formula, space group, case, functional, remark, result, expt.
Ag, Fm-3m, -, DFT (PBEsol), -, bulk modulus 119 GPa, "bulk modulus 103 GPa (fcc, isothermal)"
MoNb, No. 123, -, DFT (PBE), doubtful, density of states within about 0.2 eV of the Fermi level 0.675 states/eV per atom; mean Fermi velocity 6.991 10⁵ m/s, -
InGaNAs, No. 160, "ε_[0001] = +2%, uniaxial", DFT (PBEsol), -, density of states within about 0.2 eV of the Fermi level 0.125 states/eV per atom, -
B2 AuCd, -, biaxially strained by -0.5% in the (110) plane, DFT (PBEsol), -, "density of states within about 0.2 eV of the Fermi level 0.241 states/eV per atom; mean Fermi velocity 15.18 10⁵ m/s; energy relative to the unstrained cell 0.580 meV/atom; mean in-plane stress, positive in tension -0.892 GPa", -
double perovskite Ba2ZnMoO6, -, -, GW (G₀W₀@PBEsol), -, calculated band gap 3.7 eV, -
In2TiMoO6, No. 123, -, revPBE, doubtful: it includes the strain energy of another functional's geometry, formation energy -1.7 eV/atom, -
ordered Sc0.25Ga0.75N, No. 221, biaxially strained by +0.5% in the (110) plane, DFT (PBEsol), -, "energy relative to the unstrained cell 0.662 meV/atom; mean in-plane stress, positive in tension 2.329 GPa", -
SnGeSi2O8, P3, at 2 GPa, DFT (PBE), -, electron effective mass 0.54 m_e, -
TiMo3Se4Te4, -, 2D sheet, PBEsol+SOC, -, density of states within about 0.2 eV of the Fermi level 0.383 states/eV per atom, -
CsK2ScV2O8, No. 164, "ε_[11-20] = -3%, uniaxial", revPBE, -, calculated smallest direct gap 3.227 eV, -
Mg2ZnO3, I4/mmm, +0.8% uniaxial strain along [100], DFT (PBEsol), -, "energy relative to the unstrained cell 0.449 meV/atom; uniaxial stress, positive in tension 2.117 GPa", -
lithium osmate, No. 167, biaxially strained by -3% in the (0001) plane, DFT (PBEsol), -, "density of states within about 0.2 eV of the Fermi level 0.573 states/eV per atom; energy relative to the unstrained cell 16.94 meV/atom; mean in-plane stress, positive in tension -9.185 GPa", -